Crystal & Symmetry & Method & Result \\
\hline
Sn5Sb & No. 8 & PET-OMAD-S (machine-learned potential) & G_VRH 18.71 GPa; VRH-averaged elastic modulus E 50.23 GPa \\
TiSn3S8 & No. 166 & PET-MAD-S 1.6 (machine-learned potential) & G_VRH 28.06 GPa; VRH-averaged elastic modulus E 70.17 GPa; single-crystal elastic constant C11 87.72 GPa; single-crystal elastic constant C12 28.94 GPa; single-crystal elastic constant C13 23.00 GPa; single-crystal elastic constant C33 96.34 GPa \\
Sc3Al2GaN6 & No. 146 & PBE & G_VRH 62.94 GPa; VRH-averaged elastic modulus E 166.0 GPa; single-crystal elastic constant C11 255.2 GPa; single-crystal elastic constant C12 111.7 GPa; single-crystal elastic constant C13 115.2 GPa \\
La2NiAlO6 & P4/mmm & PET-OMat-S (machine-learned potential) & G_VRH 95.07 GPa; VRH-averaged elastic modulus E 240.9 GPa; single-crystal elastic constant C11 308.3 GPa; single-crystal elastic constant C12 96.41 GPa; single-crystal elastic constant C13 104.4 GPa; single-crystal elastic constant C33 323.6 GPa \\